{"compound": "the gas-phase dissociation WO2F2 → WOF2 + O", "method": "CCSD(T)//ωB97X-D3(BJ)", "remark": "not checked against measurements", "bond strength (BDE, 0 K) [eV]": 7.03}
{"compound": "Pb2ZrTiO6", "space_group": "R3m", "system": "Mo on Pb's site, on the 3a site with 9 O neighbours at a mean 2.77 Å", "method": "DFT (r2SCAN)", "nearest-neighbour Mo–O distance, charge state +1 [Å]": 1.98, "displacement of Mo from the lattice site in charge state +1 [Å]": 0.75, "nearest-neighbour Mo–O distance, charge state -1 [Å]": 2.14, "displacement of Mo from the lattice site in charge state -1 [Å]": 1.45, "nearest-neighbour Mo–O distance, charge state -2 [Å]": 2.14, "displacement of Mo from the lattice site in charge state -2 [Å]": 1.41}
{"compound": "aqueous Si–O scission in a Si(OSiH3)2(OH)-OSiH3 cluster used to model SiO2 (H2O as the attacking species, F⁻ as the assisting anion)", "system": "3 additional explicit water molecules, 1 M etchant, associative mechanism", "method": "PBE0-D3(BJ)/SMD//B3LYP-D4", "remark": "this method missed its lab check; in ωB97M-V/SMD it lies below a neighboring minimum, so is no barrier from that side", "free energy of the H-transfer transition state TS3 relative to the isolated reactants at 25 °C [kJ/mol]": 61.9}
{"compound": "tetragonal SrTiO3", "space_group": "I4/mcm", "system": "F on O's site, charge +1, on the O site with 2 Ti at 1.96 Å and 4 Sr at 2.67 to 2.85 Å, atom: O with 2 Ti at 1.81 to 2.02 Å and 4 Sr at 2.68 to 2.91 Å, 3.9 Å from the defect", "method": "HSE06 ΔSCF on r2SCAN geometries", "remark": "such values missed their lab check", "ΔEB(O 1s) relative to the same site in the perfect lattice [eV]": 0.52, "O 1s XPS chemical shift vs. the mean of all oxygen sites in the defect-free crystal [eV]": 0.51}
{"compound": "amorphous In-Zn-O with In:Zn = 5:1", "system": "In atom (neighbours O at 2.04, 2.08, 2.08 and 2.17 Å; nearest metal Zn at 3.04 Å; 2.03 Å from the defect) at an O vacancy (charge +1; the missing O was bonded to 3 In; nearest metals In at 1.8 Å, In at 2.0 Å, In at 2.2 Å, In at 3.6 Å and In at 3.6 Å)", "method": "LAK on r2SCAN geometries", "remark": "not checked against measurements; a learned potential made the glass; the isotropic part lacks core polarization; this form is never the stable one in HSE06", "¹¹⁵In Fermi contact hyperfine coupling [MHz]": 133, "principal ¹¹⁵In hyperfine coupling constant of least magnitude [MHz]": 108, "intermediate-magnitude principal value of the ¹¹⁵In hyperfine tensor [MHz]": 112, "¹¹⁵In hyperfine interaction along the principal axis of strongest coupling [MHz]": 180}
{"compound": "S substituting for Si at the coincidence interface of tetragonal MoSi2(110) with β-Si3N4(0001)", "system": "substituting at the Si site of greatest compression, areal density one solute per 0.53 nm², 3:1 cell matching, rotation angle 29.9°, Si3N4 in-plane strains of 3.1% and 2.8%", "method": "DFT (r2SCAN)", "remark": "not checked against measurements; an idealized interface, with no sites tried inside the Si3N4", "solute binding energy relative to a substitutional site in bulk MoSi2, negative if bound [eV]": -0.97}
{"compound": "the reaction Ru(CH3C(O)CHC(CH2)O)(acac)* → Ru(acac)* + CH3C(O)CHC(CH2)O* on Ru(0001)", "system": "acac: acetylacetonate", "method": "rev-vdW-DF2", "remark": "this method missed its lab check; the barrier may be too low, as DFT didn't follow the whole path; DFT didn't follow the whole path; an earlier saddle may be higher", "activation energy (Ea) relative to the adsorbed reactant state [eV]": 1.27}
{"compound": "gallium antimonide", "system": "carbon substituting for antimony (C_Sb), q = -1, defect density 1×10²⁰ cm⁻³, without phonon-carrier scattering", "method": "HSE06 (partly with r2SCAN force constants) + T-matrix and Boltzmann transport", "remark": "the same calculation in r2SCAN missed its lab check on dopants that give free carriers; the defect's scattering is probably a little low", "phononic thermal conductivity kph at 200 K [W/(m K)]": 34.0, "phononic thermal conductivity kph at 400 K [W/(m K)]": 19.4, "phononic thermal conductivity kph at 600 K [W/(m K)]": 13.5}